Relaxed structures from a DFT study of these cases:
- N on C's site with added H near the interface of nitrided SiO2 on the polar faces of 4H-SiC
- N on C's site near the interface of nitrided SiO2 on the polar faces of 4H-SiC

They can include metastable forms and reference structures, such as a clean host or a free molecule. Learned potentials proposed many of the starting structures, and made any amorphous part.

A periodic cell (C82H4N14O62Si122), relaxed in r2SCAN:
284
Lattice="11.0972 0 0 -0.4268 11.089 0 -0.4669 -0.38 26.8402" pbc="T T T"
C 7.989 0.7 0.55
C 2.029 2.058 0.715
C 3.287 7.288 0.695
C 0.209 7.945 0.687
C 10.132 2.937 0.802
C 6.342 6.514 0.753
N 5.008 1.378 0.924
C 1.216 5.054 0.871
N 8.373 8.783 0.883
N 5.406 9.565 0.866
N 2.451 10.249 0.941
N 10.545 10.969 0.899
N 7.097 3.606 0.974
N 4.196 4.287 0.968
N 9.252 5.821 1.009
Si 9.734 1.133 1.316
Si 5.029 7.851 1.279
Si 1.995 8.55 1.334
Si 10.044 9.286 1.292
Si 7.104 10.005 1.256
Si 1.579 0.323 1.362
Si 6.683 1.901 1.355
Si 3.761 2.591 1.358
Si 0.766 3.327 1.434
Si 8.779 4.133 1.435
Si 5.844 4.777 1.435
Si 2.946 5.515 1.428
Si 8.049 7.074 1.403
Si 4.141 10.758 1.363
Si -0.157 6.247 1.47
C 9.692 1.131 3.224
C 6.714 1.854 3.247
C 4.996 7.771 3.193
C 1.992 8.496 3.23
C 10.121 9.234 3.201
C 7.129 10.027 3.186
C 1.582 0.374 3.251
C 3.717 2.597 3.251
C 0.748 3.326 3.304
C 8.834 4.085 3.303
C 5.858 4.827 3.302
C 2.884 5.564 3.295
C -0.117 6.284 3.321
C 7.981 7.054 3.279
C 4.143 10.734 3.25
Si 8.837 10.483 3.845
Si 6.277 0.138 3.884
Si 3.291 0.878 3.884
Si 0.313 1.592 3.908
Si 8.412 2.349 3.893
Si 5.43 3.089 3.898
Si 2.458 3.83 3.913
Si 10.551 4.556 3.927
Si 7.559 5.326 3.922
Si 4.585 6.063 3.905
Si 1.593 6.787 3.915
Si 9.691 7.535 3.904
Si 6.699 8.296 3.859
Si 3.713 9.004 3.863
Si 0.713 9.734 3.865
C 6.272 0.134 5.784
C 3.309 0.911 5.766
C 0.336 1.573 5.814
C 8.422 2.345 5.788
C 5.441 3.095 5.79
C 2.452 3.84 5.799
C 10.555 4.56 5.807
C 7.561 5.321 5.805
C 4.584 6.061 5.795
C 1.592 6.798 5.803
C 9.687 7.529 5.795
C 6.698 8.279 5.771
C 3.723 8.993 5.761
C 0.689 9.716 5.75
C 8.831 10.476 5.755
Si 1.661 0.293 6.423
Si 9.706 1.101 6.39
Si 6.71 1.852 6.412
Si 3.734 2.611 6.399
Si 0.745 3.32 6.404
Si 8.838 4.08 6.405
Si 5.855 4.823 6.419
Si 2.874 5.571 6.412
Si -0.119 6.302 6.407
Si 7.979 7.047 6.415
Si 4.995 7.784 6.412
Si 2.01 8.545 6.436
Si 10.107 9.252 6.398
Si 7.122 10 6.401
Si 4.116 10.726 6.424
H 2.358 10.297 7.131
N 1.52 0.428 8.339
C 9.698 1.106 8.277
C 6.714 1.868 8.307
C 3.72 2.583 8.288
C 0.736 3.329 8.292
C 8.828 4.089 8.281
C 5.846 4.818 8.312
C 2.879 5.556 8.296
C -0.138 6.301 8.289
C 7.985 7.048 8.313
C 4.991 7.78 8.312
C 1.988 8.466 8.347
C 10.141 9.275 8.305
C 7.134 9.994 8.302
C 4.182 10.747 8.333
Si 2.441 10.224 8.837
Si 7.984 0.628 8.936
Si 5.012 1.369 8.948
Si 2.025 2.107 8.907
Si 10.089 2.843 8.872
Si 7.133 3.595 8.937
Si 4.14 4.323 8.949
Si 1.165 5.098 8.893
Si 9.266 5.803 8.934
Si 6.27 6.55 8.945
Si 8.417 8.778 8.941
Si -0.144 -0.097 8.954
Si 3.289 7.27 8.967
Si 0.29 8.007 8.962
Si 5.429 9.495 8.956
C 2.04 2.067 10.749
C 10.084 2.839 10.722
C -0.107 -0.093 10.839
C 7.987 0.635 10.835
C 4.993 1.374 10.839
C 7.138 3.6 10.834
C 1.164 5.109 10.756
C 9.27 5.802 10.839
C 6.275 6.546 10.843
C 8.414 8.782 10.836
C 2.412 10.241 10.814
C 4.145 4.329 10.859
C 3.282 7.271 10.872
C 0.272 8.017 10.867
C 5.414 9.483 10.854
Si 0.727 3.34 11.161
Si 9.705 1.149 11.445
Si 6.699 1.877 11.448
Si 8.862 4.068 11.445
Si 7.989 7.049 11.442
Si 4.128 10.728 11.446
Si 1.597 0.389 11.499
Si 3.707 2.603 11.469
Si 5.865 4.824 11.483
Si 2.845 5.544 11.498
Si -0.123 6.278 11.497
Si 4.987 7.753 11.502
Si 1.984 8.508 11.473
Si 10.116 9.279 11.483
Si 7.117 10.001 11.462
C 0.736 3.33 12.884
C 9.725 1.173 13.342
C 6.684 1.887 13.317
C 7.997 7.061 13.309
C 7.109 10.011 13.348
C 4.131 10.715 13.345
C 3.686 2.614 13.377
C 8.901 4.052 13.366
C 5.903 4.834 13.4
C 2.825 5.506 13.436
C 4.968 7.725 13.425
C 1.967 8.494 13.367
C 10.111 9.317 13.391
C 1.591 0.418 13.491
C -0.129 6.255 13.452
Si 6.25 0.161 13.948
Si 0.359 1.84 13.906
Si 8.405 2.361 13.935
Si 2.213 3.739 13.901
Si -0.374 4.385 13.912
Si 7.662 5.334 13.934
Si 3.681 8.988 13.93
Si 3.333 0.889 14.009
Si 5.422 3.13 13.997
Si 9.675 7.587 13.965
Si 6.697 8.267 13.982
Si 8.802 10.556 13.954
Si 4.551 5.967 14.065
Si 1.568 6.74 14.086
Si 0.718 9.747 14.073
C 0.735 3.3 15.205
O 7.953 5.458 15.549
H 6.712 8.264 15.463
O 3.635 0.969 15.636
O 8.387 2.192 15.575
O 3.486 8.954 15.555
O 8.552 10.74 15.59
N 6.296 0.409 15.694
O 4.552 5.683 15.707
N 9.504 7.784 15.677
N 5.373 3.105 15.759
N 0.736 9.438 15.823
N 1.635 6.807 15.867
Si 7.918 0.754 16.202
Si 5.053 1.465 16.3
H 0.719 3.273 16.294
Si 2.135 8.45 16.3
Si 8.989 6.328 16.441
Si 5.013 4.498 16.741
O 10.362 5.453 16.705
Si -0.622 8.785 16.706
Si 0.615 6.266 17.183
O 6.129 5.173 17.719
O 0.033 7.694 17.73
O 7.909 0.867 17.781
O 3.919 3.935 17.842
O 8.228 6.778 17.764
O 2.594 8.438 17.828
O 9.758 9.698 17.834
O 4.902 1.517 17.917
Si 6.878 6.35 18.532
O 1.164 5.663 18.609
O 5.958 7.676 18.698
O 0.284 0.655 18.831
Si 3.998 2.592 18.763
O 2.514 1.997 18.977
Si 10.011 10.476 19.225
Si 7.62 0.386 19.288
O 6.027 10.34 19.336
Si 2.47 8.861 19.368
O 2.08 10.43 19.387
Si 1.722 0.746 19.58
O 9.004 -0.238 19.799
Si 5.537 8.835 19.752
O 7.437 5.808 19.941
Si 0.685 6.379 20.028
O 3.947 8.774 20.004
O 7.41 1.737 20.145
O 10.143 6.216 20.116
O 1.431 7.841 20.096
O 4.632 2.805 20.224
O -0.377 9.81 20.562
Si 8.808 5.52 20.756
O 8.93 3.892 20.87
O 1.411 0.869 21.18
O 6.229 8.442 21.152
Si 7.921 2.709 21.349
O 1.194 5.653 21.39
Si 5.132 2.613 21.747
Si 0.208 10.672 21.834
O 6.55 3.385 21.913
O 5.443 1.07 22.157
O 8.576 6.14 22.221
O 7.592 10.425 22.162
O 8.654 1.834 22.503
Si 6.605 9.203 22.511
O 10.523 0.036 22.78
O 3.984 3.113 22.754
O 1.265 9.904 22.794
Si 8.968 0.324 23.006
Si 1.294 5.779 22.995
O 5.309 9.806 23.257
O 2.348 6.919 23.442
Si 5.281 0.236 23.537
O 1.832 4.369 23.544
Si 7.731 6.608 23.495
O 7.341 8.163 23.459
O 6.397 5.705 23.662
O -0.098 6.122 23.73
O 3.718 0.226 23.866
Si 3.184 3.659 24.038
Si 2.037 10.356 24.155
O 8.619 0.006 24.573
O 4.59 7.316 24.693
O 6.139 0.866 24.78
O 4.2 4.678 24.776
Si 5.298 5.86 24.827
O 8.637 6.526 24.811
Si 2.993 7.521 24.788
O 2.575 9.057 24.927
O 1.505 0.129 25.122
O 2.647 2.532 25.068
Si 10.128 6.045 25.094
O -0.055 2.153 25.207
O 8.27 2.364 25.351
Si 7.601 0.862 25.517
O 9.985 4.463 25.461
Si 1.423 1.649 25.68
Si 9.735 2.906 25.824
O 2.526 6.7 26.117
O -0.285 7.14 26.117
O 6.133 5.858 26.204
H 0.791 4.675 26.621

A periodic cell (C82H4N14O62Si122), relaxed in r2SCAN:
284
Lattice="11.0972 0 0 -0.4268 11.089 0 -0.4669 -0.38 26.8402" pbc="T T T"
C 7.988 0.705 0.542
C 2.029 2.062 0.711
C 3.288 7.292 0.693
C 0.21 7.951 0.684
C 10.132 2.943 0.793
C 6.343 6.518 0.751
N 5.008 1.381 0.921
C 1.218 5.06 0.858
N 8.378 8.79 0.887
N 5.408 9.569 0.863
N 2.452 10.253 0.939
N 10.546 10.974 0.896
N 7.097 3.61 0.97
N 4.196 4.287 0.969
N 9.251 5.826 1.002
Si 9.731 1.139 1.305
Si 5.03 7.856 1.276
Si 1.995 8.555 1.331
Si 10.049 9.292 1.295
Si 7.106 10.011 1.253
Si 1.579 0.327 1.356
Si 6.684 1.905 1.35
Si 3.761 2.591 1.358
Si 0.766 3.335 1.421
Si 8.779 4.138 1.429
Si 5.845 4.779 1.433
Si 2.947 5.518 1.421
Si 8.051 7.078 1.401
Si 4.142 10.761 1.357
Si -0.156 6.251 1.459
C 1.581 0.383 3.248
C 9.686 1.137 3.209
C 6.714 1.858 3.242
C 4.997 7.775 3.193
C 1.993 8.502 3.231
C 10.129 9.243 3.212
C 7.129 10.032 3.182
C 4.144 10.737 3.245
C 3.717 2.594 3.256
C 0.748 3.337 3.289
C 8.834 4.089 3.297
C 5.859 4.831 3.299
C 2.886 5.567 3.288
C -0.117 6.288 3.308
C 7.982 7.059 3.274
Si 8.836 10.491 3.843
Si 6.277 0.142 3.879
Si 3.292 0.873 3.884
Si 0.3 1.609 3.877
Si 8.411 2.353 3.891
Si 5.432 3.092 3.896
Si 2.457 3.833 3.907
Si 10.549 4.565 3.918
Si 7.56 5.33 3.919
Si 4.586 6.066 3.901
Si 1.592 6.787 3.901
Si 9.693 7.538 3.899
Si 6.702 8.3 3.857
Si 3.715 9.009 3.859
Si 0.725 9.746 3.876
C 8.832 10.485 5.745
C 6.269 0.139 5.783
C 3.293 0.88 5.785
C 0.303 1.614 5.774
C 8.419 2.347 5.786
C 5.439 3.094 5.786
C 2.452 3.837 5.791
C 10.551 4.572 5.797
C 7.562 5.324 5.8
C 4.584 6.065 5.789
C 1.588 6.79 5.786
C 9.692 7.535 5.781
C 6.699 8.284 5.766
C 3.717 9.007 5.762
C 0.732 9.753 5.791
Si 1.589 0.398 6.358
Si 9.697 1.103 6.406
Si 6.712 1.857 6.418
Si 3.736 2.608 6.402
Si 0.738 3.345 6.399
Si 8.837 4.082 6.407
Si 5.857 4.826 6.418
Si 2.879 5.567 6.41
Si -0.125 6.308 6.412
Si 7.983 7.05 6.414
Si 4.999 7.787 6.413
Si 2.021 8.506 6.408
Si 10.104 9.257 6.397
Si 7.125 10.002 6.404
Si 4.133 10.726 6.424
N 1.608 0.468 8.195
C 9.747 1.075 8.284
C 6.716 1.855 8.307
C 3.739 2.6 8.282
C 0.742 3.335 8.28
C 8.835 4.083 8.279
C 5.852 4.819 8.307
C 2.884 5.558 8.289
C -0.128 6.315 8.286
C 7.982 7.04 8.307
C 5 7.779 8.306
C 2.029 8.48 8.277
C 10.084 9.246 8.264
C 7.109 10 8.3
C 4.075 10.727 8.32
Si 8.014 0.623 8.934
Si 4.997 1.351 8.939
Si 2.046 2.115 8.869
Si 10.1 2.822 8.867
Si 7.137 3.589 8.934
Si 4.15 4.329 8.945
Si 1.166 5.106 8.887
Si 9.277 5.807 8.929
Si 6.277 6.548 8.941
Si 3.299 7.277 8.944
Si 0.303 8.06 8.945
Si 8.397 8.774 8.928
Si 5.392 9.507 8.946
Si 2.306 10.198 9
Si -0.453 10.896 8.977
H 0.765 9.89 9.503
C 2.043 2.059 10.723
C 10.087 2.846 10.717
C 1.169 5.11 10.749
C 7.993 0.64 10.835
C 5 1.372 10.836
C 7.142 3.603 10.83
C 9.275 5.809 10.833
C 6.279 6.55 10.838
C 8.418 8.786 10.828
C 5.418 9.491 10.85
C -0.117 -0.066 10.872
C 4.149 4.33 10.853
C 3.284 7.276 10.857
C 0.284 8.023 10.861
C 2.449 10.249 10.902
Si 0.732 3.338 11.149
Si 6.706 1.88 11.444
Si 8.868 4.075 11.438
Si 7.995 7.056 11.436
Si 1.593 0.399 11.532
Si 9.704 1.162 11.453
Si 3.71 2.601 11.457
Si 5.869 4.827 11.478
Si 2.849 5.547 11.488
Si -0.117 6.285 11.487
Si 4.989 7.758 11.493
Si 1.991 8.503 11.495
Si 10.121 9.29 11.482
Si 7.125 10.005 11.457
Si 4.157 10.736 11.48
C 0.745 3.328 12.875
C 6.69 1.892 13.316
C 8.004 7.066 13.303
C 7.117 10.017 13.348
C 9.727 1.185 13.352
C 3.692 2.615 13.37
C 8.907 4.059 13.36
C 5.909 4.839 13.394
C 2.831 5.51 13.428
C -0.122 6.26 13.445
C 4.974 7.73 13.417
C 1.975 8.492 13.382
C 10.117 9.321 13.394
C 4.149 10.722 13.371
C 1.598 0.427 13.512
Si 0.361 1.848 13.912
Si 8.41 2.371 13.939
Si 2.22 3.743 13.891
Si -0.367 4.391 13.899
Si 7.667 5.34 13.928
Si 3.692 8.991 13.939
Si 6.265 0.168 13.959
Si 3.342 0.895 14.02
Si 5.427 3.135 13.991
Si 9.681 7.59 13.962
Si 6.704 8.271 13.976
Si 8.809 10.564 13.955
Si 4.557 5.971 14.057
Si 1.573 6.738 14.088
Si 0.723 9.75 14.081
C 0.742 3.314 15.198
O 7.954 5.462 15.544
H 6.715 8.261 15.457
O 3.645 0.981 15.646
O 8.391 2.208 15.581
O 3.496 8.948 15.564
O 8.56 10.75 15.593
N 6.311 0.421 15.704
O 4.556 5.692 15.7
N 9.51 7.784 15.676
N 5.378 3.115 15.754
N 0.743 9.435 15.83
N 1.638 6.801 15.869
Si 7.932 0.767 16.207
Si 5.067 1.477 16.303
H 0.725 3.294 16.287
Si 2.141 8.443 16.303
Si 8.991 6.328 16.437
Si 5.015 4.506 16.735
O 10.362 5.451 16.707
Si -0.617 8.783 16.707
Si 0.616 6.263 17.184
O 6.128 5.179 17.717
O 0.035 7.691 17.733
O 7.928 0.879 17.786
O 3.918 3.943 17.834
O 8.231 6.779 17.761
O 2.6 8.425 17.831
O 9.761 9.697 17.835
O 4.918 1.532 17.921
Si 6.88 6.355 18.528
O 1.165 5.661 18.611
O 5.961 7.682 18.694
O 0.287 0.657 18.83
Si 4.002 2.603 18.758
O 2.521 1.997 18.971
Si 10.015 10.478 19.223
Si 7.627 0.392 19.288
O 6.034 10.347 19.332
Si 2.475 8.86 19.366
O 2.081 10.428 19.377
Si 1.728 0.746 19.572
Si 5.542 8.842 19.746
O 9.009 -0.235 19.803
O 7.438 5.814 19.938
Si 0.687 6.382 20.027
O 3.953 8.783 20.004
O 7.413 1.741 20.149
O 10.145 6.222 20.118
O 1.437 7.842 20.099
O 4.63 2.824 20.223
O -0.372 9.811 20.56
Si 8.808 5.528 20.753
O 8.931 3.9 20.872
O 6.236 8.448 21.146
O 1.42 0.869 21.174
Si 7.922 2.716 21.35
O 1.195 5.654 21.389
Si 5.13 2.624 21.743
Si 0.213 10.676 21.828
O 6.551 3.39 21.914
O 5.437 1.078 22.149
O 8.574 6.151 22.218
O 7.592 10.433 22.163
O 8.657 1.842 22.504
Si 6.606 9.21 22.506
O 10.527 0.044 22.773
O 3.985 3.125 22.753
O 1.266 9.907 22.794
Si 8.972 0.331 23.003
Si 1.295 5.785 22.993
O 5.304 9.812 23.246
O 2.35 6.925 23.44
Si 5.279 0.242 23.527
O 1.831 4.377 23.549
Si 7.729 6.617 23.491
O 7.337 8.171 23.46
O 6.396 5.712 23.659
O -0.098 6.133 23.727
O 3.718 0.233 23.865
Si 3.185 3.666 24.037
Si 2.038 10.361 24.152
O 8.626 0.014 24.571
O 4.591 7.323 24.695
O 6.141 0.87 24.77
O 4.199 4.686 24.779
Si 5.298 5.866 24.825
O 8.635 6.535 24.808
Si 2.993 7.528 24.786
O 2.576 9.064 24.927
O 1.505 0.134 25.12
O 2.65 2.537 25.066
Si 10.127 6.054 25.089
O -0.053 2.161 25.203
O 8.269 2.371 25.345
Si 7.601 0.868 25.509
O 9.985 4.471 25.454
Si 1.424 1.655 25.675
Si 9.735 2.914 25.815
O 2.524 6.708 26.116
O -0.288 7.149 26.113
O 6.135 5.864 26.202
H 0.797 4.685 26.608

A periodic cell (C82H4N14O62Si122), relaxed in r2SCAN:
284
Lattice="11.0972 0 0 -0.4268 11.089 0 -0.4669 -0.38 26.8402" pbc="T T T"
C 7.972 0.711 0.537
C 2.014 2.071 0.709
C 3.275 7.299 0.695
C 0.197 7.96 0.684
C 10.116 2.95 0.789
C 6.33 6.525 0.755
N 4.991 1.387 0.921
C 1.203 5.072 0.855
N 8.363 8.796 0.885
N 5.392 9.577 0.866
N 2.436 10.261 0.941
N 10.53 10.982 0.892
N 7.082 3.618 0.965
N 4.181 4.293 0.97
N 9.239 5.835 1.001
Si 9.713 1.146 1.298
Si 6.667 1.912 1.345
Si 5.015 7.863 1.281
Si 1.981 8.562 1.333
Si 10.034 9.299 1.292
Si 7.091 10.018 1.25
Si 1.562 0.336 1.352
Si 3.745 2.598 1.359
Si 0.751 3.347 1.414
Si 8.764 4.147 1.424
Si 5.83 4.786 1.433
Si 2.932 5.525 1.422
Si 8.038 7.086 1.402
Si 4.126 10.768 1.361
Si -0.17 6.261 1.461
C 1.56 0.394 3.244
C 9.664 1.146 3.201
C 6.695 1.866 3.236
C 4.983 7.782 3.196
C 1.979 8.51 3.232
C 10.114 9.252 3.209
C 7.117 10.039 3.178
C 3.698 2.6 3.258
C 0.732 3.352 3.28
C 8.818 4.099 3.292
C 5.844 4.836 3.298
C 2.87 5.573 3.286
C -0.131 6.301 3.311
C 7.971 7.067 3.276
C 4.128 10.744 3.251
Si 8.822 10.498 3.841
Si 6.266 0.149 3.876
Si 3.271 0.879 3.886
Si 0.274 1.628 3.858
Si 8.389 2.366 3.882
Si 5.414 3.098 3.896
Si 2.44 3.842 3.908
Si 10.532 4.577 3.915
Si 7.544 5.339 3.919
Si 4.571 6.07 3.902
Si 1.581 6.794 3.906
Si 9.68 7.55 3.903
Si 6.69 8.308 3.857
Si 3.7 9.014 3.868
Si 0.709 9.754 3.868
C 0.261 1.643 5.748
C 8.823 10.492 5.749
C 6.265 0.143 5.774
C 3.259 0.881 5.797
C 8.39 2.365 5.776
C 5.417 3.096 5.786
C 2.434 3.846 5.792
C 10.532 4.589 5.794
C 7.547 5.334 5.8
C 4.571 6.064 5.784
C 1.58 6.798 5.79
C 9.684 7.551 5.791
C 6.692 8.29 5.76
C 3.704 9.008 5.775
C 0.716 9.767 5.782
Si 1.529 0.421 6.303
Si 9.659 1.125 6.378
Si 6.689 1.861 6.416
Si 3.714 2.61 6.405
Si 0.719 3.365 6.392
Si 8.82 4.095 6.402
Si 5.841 4.829 6.421
Si 2.873 5.575 6.425
Si -0.131 6.321 6.412
Si 7.973 7.059 6.418
Si 5 7.778 6.413
Si 1.998 8.519 6.419
Si 10.106 9.271 6.406
Si 7.116 10 6.414
Si 4.133 10.734 6.411
N 1.376 0.567 8.153
C 9.661 1.125 8.261
C 6.698 1.861 8.307
C 3.713 2.584 8.285
C 0.716 3.363 8.277
C 8.82 4.095 8.276
C 5.849 4.804 8.31
C 2.893 5.556 8.301
C -0.133 6.315 8.289
C 8 7.045 8.312
C 5.036 7.738 8.279
C 1.976 8.444 8.278
C 10.138 9.284 8.302
C 7.137 9.98 8.305
C 4.205 10.75 8.274
H 1.665 10.959 8.485
Si 10.899 -0.086 8.924
Si 7.962 0.615 8.933
Si 4.993 1.353 8.938
Si 2.012 2.158 8.875
Si 10.078 2.853 8.863
Si 7.129 3.584 8.936
Si 4.14 4.323 8.949
Si 1.178 5.12 8.892
Si 9.276 5.806 8.933
Si 6.288 6.532 8.935
Si 0.303 8.025 8.948
Si 8.418 8.777 8.941
Si 3.326 7.316 8.978
Si 5.393 9.455 8.969
Si 2.936 9.744 9.21
C 2.045 2.041 10.718
C 10.092 2.831 10.713
C -0.087 -0.1 10.81
C 8 0.623 10.834
C 5.001 1.343 10.84
C 7.146 3.585 10.832
C 1.175 5.094 10.756
C 9.284 5.794 10.836
C 6.289 6.531 10.838
C 8.437 8.77 10.838
C 4.155 4.306 10.86
C 3.294 7.236 10.892
C 0.304 8.01 10.866
C 5.452 9.472 10.876
C 2.462 10.192 10.953
Si 0.735 3.325 11.153
Si 9.719 1.141 11.435
Si 6.709 1.86 11.447
Si 8.871 4.059 11.44
Si 8.001 7.038 11.44
Si 1.61 0.373 11.496
Si 3.717 2.578 11.46
Si 5.874 4.811 11.48
Si 2.857 5.516 11.508
Si -0.108 6.267 11.493
Si 5.001 7.738 11.508
Si 2.009 8.453 11.544
Si 10.14 9.267 11.474
Si 7.146 9.988 11.475
Si 4.184 10.704 11.521
C 0.754 3.309 12.877
C 9.742 1.159 13.333
C 6.698 1.871 13.319
C 8.013 7.048 13.307
C 3.699 2.59 13.373
C 8.915 4.04 13.358
C 5.916 4.819 13.398
C 4.987 7.709 13.434
C 1.982 8.458 13.417
C 10.133 9.305 13.389
C 7.136 9.999 13.366
C 4.165 10.7 13.4
C 1.607 0.402 13.5
C 2.837 5.48 13.45
C -0.113 6.239 13.452
Si 0.373 1.822 13.905
Si 8.422 2.349 13.928
Si 2.227 3.717 13.902
Si -0.36 4.367 13.902
Si 7.675 5.32 13.93
Si 6.282 0.15 13.976
Si 3.35 0.874 14.027
Si 5.435 3.115 13.995
Si 9.692 7.572 13.963
Si 6.718 8.251 13.988
Si 3.705 8.965 13.96
Si 8.826 10.545 13.96
Si 4.567 5.95 14.066
Si 1.58 6.708 14.111
Si 0.734 9.729 14.089
C 0.741 3.283 15.2
O 7.963 5.442 15.546
H 6.735 8.241 15.47
O 8.413 2.191 15.57
O 3.506 8.925 15.585
O 8.588 10.744 15.598
N 6.329 0.409 15.717
O 3.654 0.965 15.653
O 4.57 5.678 15.709
N 9.519 7.769 15.676
N 5.388 3.098 15.758
N 0.748 9.421 15.84
N 1.642 6.78 15.889
Si 7.953 0.758 16.21
Si 5.077 1.461 16.311
H 0.719 3.258 16.289
Si 2.144 8.425 16.314
Si 8.997 6.313 16.439
Si 5.024 4.49 16.74
O 10.365 5.435 16.717
Si -0.615 8.769 16.714
Si 0.616 6.247 17.199
O 6.135 5.162 17.726
O 0.032 7.677 17.743
O 7.949 0.88 17.79
O 3.919 3.929 17.832
O 8.231 6.768 17.759
O 2.595 8.411 17.844
O 9.758 9.68 17.841
O 4.924 1.521 17.928
Si 6.881 6.347 18.528
O 1.164 5.649 18.627
O 5.962 7.675 18.687
O 0.29 0.641 18.826
Si 4.002 2.592 18.76
O 2.523 1.984 18.972
Si 10.014 10.465 19.226
Si 7.633 0.388 19.288
O 6.039 10.342 19.32
Si 2.477 8.851 19.378
O 2.085 10.419 19.39
Si 1.727 0.736 19.575
Si 5.546 8.838 19.739
O 9.011 -0.241 19.808
O 7.437 5.816 19.943
Si 0.685 6.376 20.039
O 3.959 8.776 20.006
O 7.413 1.736 20.149
O 10.143 6.223 20.128
O 1.44 7.833 20.113
O 4.625 2.825 20.224
O -0.373 9.801 20.563
Si 8.805 5.527 20.759
O 8.927 3.898 20.873
O 6.245 8.447 21.137
O 1.412 0.864 21.175
Si 7.919 2.714 21.35
O 1.19 5.646 21.4
Si 5.125 2.625 21.745
Si 0.206 10.67 21.83
O 6.548 3.387 21.915
O 5.425 1.078 22.146
O 8.568 6.146 22.225
O 7.581 10.438 22.165
O 8.656 1.842 22.505
Si 6.598 9.21 22.501
O 10.519 0.036 22.774
O 3.981 3.13 22.755
O 1.259 9.903 22.798
Si 8.967 0.331 23.005
Si 1.288 5.786 23.002
O 5.29 9.808 23.233
O 2.341 6.93 23.443
Si 5.268 0.239 23.521
Si 7.72 6.619 23.494
O 7.327 8.173 23.458
O 1.825 4.38 23.562
O 6.388 5.713 23.664
O -0.105 6.136 23.732
O 3.709 0.233 23.864
Si 3.181 3.668 24.042
Si 2.028 10.363 24.156
O 8.62 0.015 24.573
O 4.582 7.326 24.696
O 6.133 0.866 24.763
O 4.195 4.686 24.786
Si 5.29 5.87 24.829
O 8.626 6.544 24.811
Si 2.985 7.532 24.789
O 2.567 9.068 24.934
O 1.494 0.138 25.119
O 2.644 2.536 25.067
Si 10.116 6.06 25.092
O -0.064 2.167 25.2
O 8.256 2.374 25.339
Si 7.59 0.87 25.505
O 9.969 4.476 25.452
Si 1.413 1.66 25.673
Si 9.721 2.918 25.81
O 2.515 6.711 26.118
O -0.297 7.156 26.115
O 6.126 5.874 26.206
H 0.783 4.702 26.605
